Computed values

formula	space group	theory	result
orthorhombic V<sub>3</sub>C	Pnma, no. 62	r2SCAN meta-GGA	PDOS(E<sub>F</sub>) of vanadium 3d orbitals per eV per atom of V 0.98; PDOS(E<sub>F</sub>) of carbon 2p orbitals per eV per atom of C 0.077
Y5MgS6	C2/m	r2SCAN meta-GGA	PDOS(E<sub>F</sub>) of yttrium 4d orbitals per eV per atom of Y 0.67; PDOS(E<sub>F</sub>) of sulfur 3p orbitals per eV per atom of S 0.056